Within DD-PBE0 on HSE06 geometries, a Ti-on-La substitution (Ti_La) in hexagonal lanthanum(III) oxide (charge +2, spin 1/2, about Cs symmetry) is found to have a total spin population on the La atoms of 0.00 electrons, a total spin population on the O atoms of 1.01 electrons and a total spin population on the Ti atoms of -0.01 electrons.